We ran DFT (r2SCAN) on the hydrogen-hydrogen pair (H(i)–H(i)) in cubic yttria (charge 0, C1 symmetry, local vibrational mode: the 4th highest of 6) (remark: the structure may be metastable in r2SCAN) and found that its fraction of the mode's kinetic energy on the defect H atom nearest to Y is 0.93 and its angle between ⟨111⟩ and the displacement of the defect H atom closest to Y is 7 degrees.
We ran DFT (r2SCAN) on Na on Ga's site in wurtzite GaN (P63mc) (charge -2, C3v symmetry, local vibrational mode: the 2nd highest of 7, mostly of atoms other than the defect's Na) (remark: may lie within the host's longitudinal optical band) and found that its fraction of the mode's kinetic energy on an N atom 2.19 Å from the defect's Na (largest fraction among 3 such atoms) is 0.31, its KE(N)/KE(mode) for N at 2.19 Å from defect Na (2nd highest ratio of 3 such atoms) is 0.23 and its proportion of the vibrational mode's kinetic energy carried by an N neighbour 2.19 Å away from the Na of the defect (3rd greatest share of 3 such neighbours) is 0.22.
When the boron-arsenic pair (B(Ga)–As(Ga)) in gallium arsenide (charge +1, Cs symmetry, local vibrational mode: the highest of 3) is calculated with DFT (r2SCAN), the kinetic energy distribution (KED) fraction for the B atom in the defect is 0.93 and the displacement angle θ relative to ⟨100⟩ (defect B) is 3 degrees.
When the vacancy-phosphorus pair (Va(Ge)–P(Ge)) in α-quartz germania (No. 152) (charge -1, C1 symmetry, local vibrational mode: the highest of 6 found about its light atoms, mainly a stretch of O-P) is calculated with DFT (r2SCAN) (remark: further local modes may be missing), the normalized kinetic energy distribution (KED) weight in the mode for a neighboring O atom 1.46 Å away from the defect's P is 0.57, the kinetic energy distribution (KED) fraction for the P atom in the defect is 0.41 and the angle of the mode eigenvector to the crystallographic c axis at the defect's phosphorus atom is 43 degrees.